Calculated properties

chlorine-passivated Si0.5Ge0.5(100)-2×1 surface with a single Cl bonded to every dimer atom, etch step (*Si)GeCl3 + Cl2(g) → *SiCl + GeCl4(g) (Cl2 breaking the last Ge-Si back bond; once the site has reacted with 2 Cl2), at the Ge that starts bonded to Cl at 2.18, Cl at 2.18, Cl at 2.19, Cl at 2.77 and Si at 2.53 Å, whose 2.53 Å bond breaks, 1.22 nm² cell by r2SCAN+rVV10 (remark: includes the strain of a crowded layer; may include the relief of strain in an etched pit; one random arrangement of the alloy) → vibrational zero-point energy of the separated products relative to that of the separated reactants 0.03 eV